Simulation summary

crystal & space group & system & functional & remark & cell spin magnetic moment [Bohr magnetons] & largest local spin magnetic moment μ$_{spin}$ [Bohr magnetons] \\
\hline
monoclinic CdZn$_4$S$_4$Te & Cm, #8 & substitutional Al impurity at the Zn site (Al$_\text{Zn}$) (site 2 of 4), on 1 of 12 sublattice sites & PBE & doubtful & 0.403 & 0.028 \\
Ga5AlAs5Sb & P3m1 & Ge substituting for As (site 1 of 5), 20% Ge & r²SCAN & doubtful & 0.143 & 0.022 \\
Cs2SiF6 & Fm-3m & neutral F vacancy, 36-atom cell & PBEsol & - & 0.999 & 0.198 \\
monoclinic lithium silver bromide (LiAg$_2$Br$_3$) & P2/m, #10 & substitutional Ni impurity at the Ag site (Ni$_\text{Ag}$) (site 2 of 3), on 1 of 8 sublattice sites & HSE03 & - & 1 & 0.922 \\
orthorhombic ordered Hf$_{0.75}$Zr$_{0.25}$O$_2$ & Pmm2, #25 & substitutional N impurity at the O site (N$_\text{O}$) (site 2 of 6), dopant: N, 12.5% & r²SCAN & doubtful & 1 & 0.498 \\
K2ClBr & R-3m & Se substituting for Cl, 1 in 7 & PBEsol & - & 0.998 & 0.493 \\
KSn2Br5 & I4/mcm & neutral Br vacancy (4-fold site), 32-atom cell & LDA & doubtful & 0.029 & 0.003 \\
orthorhombic GaAl$_3$P$_3$As & Pmm2, #25 & neutral P vacancy defect (Vac$_\text{P}$) (site 3 of 3), simulation box of 32 atoms & LDA & doubtful & 0.000 & 0.000 \\